DFT results

Crystal & Symmetry & Case & Functional & Near-Fermi-level density of states (DOS, window half-width ≈ 0.2 eV) [states/eV per atom] \\
\hline
Ca$_{2}$AgIn & Fm-3m, cubic & (110)-oriented surface, film 7.9 angstroms in thickness & HISS & 0.513 \\
Rh$_{2}$AgGa$_{2}$ & P4/mbm, tetragonal & (100)-oriented surface, film 10.6 angstroms in thickness & PBEsol & 0.459 \\